Simulation summary

At the HISS level, a Ti monovacancy in anatase (TiO2) (net spin 1 μB at charge -1 and 0 μB at charge -2, in a metastable form at charge -1) (remark: one charge is never the lowest (negative U); the host also self-traps holes; from an extrapolated curve; such barriers missed their lab check, and real ones can be far lower) shows a classical activation energy for hole capture at charge -2, from the CC diagram of 0.08 eV.

According to DD-r2SCAN, a vacancy of S in 2H-MoS2 in P63/mmc (net spin 0 μB at charge 0 and 1 μB at charge -1) (remark: may be a broken-symmetry spin state; from an extrapolated curve; such barriers missed their lab check, and real ones can be far lower) has a classical thermal barrier for electron capture from the 1D configuration-coordinate model, starting charge state 0 of 0.90 eV.

According to HISS, Fe incorporated on the La sublattice in hexagonal La2O3 in No. 164 (net spin 6 μB at charge +3 and 7 μB at charge +2, in a metastable form at charge +3) (remark: the same atoms are lower as another defect; may be a broken-symmetry spin state; the host also self-traps holes; such barriers missed their lab check, and real ones can be far lower) has a classical activation energy for hole capture at charge +2, from the CC diagram of 0.00 eV and a Marcus hole-capture barrier, q = +2 of 0.01 eV.

According to DD-r2SCAN, a W–vacancy defect pair (W_{In}–V_{Ga}) in InGaZnO4 in No. 10 (with its cations ordered, on the In site with 6 O neighbours at a mean 2.19 Å, net spin 0 μB at charge 0 and 1 μB at charge -1, in a metastable form at charge 0) (remark: the same atoms are lower as another defect; such barriers missed their lab check, and real ones can be far lower) has a classical thermal barrier for electron capture from the 1D configuration-coordinate model, starting charge state 0 of 0.04 eV, a non-radiative electron-capture barrier by Marcus theory, starting from charge state 0 of 0.03 eV, a classical activation energy for hole capture at charge -1, from the CC diagram of 1.61 eV and a Marcus hole-capture barrier, q = -1 of 0.92 eV.

At the hybrid DFT (HSE06) level, Ti incorporated on the Zr sublattice in monoclinic ZrO2 (net spin 1 μB at charge -1 and 2 μB at charge -2) (remark: such barriers missed their lab check, and real ones can be far lower) shows a classical thermal barrier for electron capture from the 1D configuration-coordinate model, starting charge state -1 of 0.13 eV.

At the DD-r2SCAN level, a Ca–vacancy defect pair (Ca_{Ga}–V_{O}) in β-Ga2O3 in No. 12 (on the O site with 3 Ga neighbours at a mean 1.91 Å and the Ga site with 6 O neighbours at a mean 2.00 Å, net spin 1 μB at charge 0 and 0 μB at charge -1, in a metastable form at charge -1) (remark: one charge is never the lowest (negative U); such barriers missed their lab check, and real ones can be far lower) shows a classical thermal barrier for electron capture from the 1D configuration-coordinate model, starting charge state 0 of 0.01 eV and a non-radiative electron-capture barrier by Marcus theory, starting from charge state 0 of 0.00 eV.

According to hybrid DFT (HSE06), a Ti–N defect pair (Ti_{Hf}–N_{i}) in baddeleyite-type HfO2 (net spin 0 μB at charge +3 and 1 μB at charge +2, in a metastable form at charge +2) (remark: it has rearranged away from the named sites; the host also self-traps holes; such barriers missed their lab check, and real ones can be far lower) has a classical activation energy for hole capture at charge +2, from the CC diagram of 1.25 eV and a Marcus hole-capture barrier, q = +2 of 1.06 eV.

According to DFT (r2SCAN), an oxygen divacancy (V_{O}–V_{O}) in HfZrO4 in No. 7 (on the O site with 2 Hf + 2 Zr neighbours at a mean 2.19 Å and the O site with 2 Hf + 2 Zr neighbours at a mean 2.19 Å, net spin 0 μB at charge 0 and 1 μB at charge -1, in a metastable form at charge 0) (remark: one charge is never the lowest (negative U); from an extrapolated curve; such barriers missed their lab check, and real ones can be far lower) has a classical thermal barrier for electron capture from the 1D configuration-coordinate model, starting charge state 0 of 0.03 eV and a non-radiative electron-capture barrier by Marcus theory, starting from charge state 0 of 0.03 eV.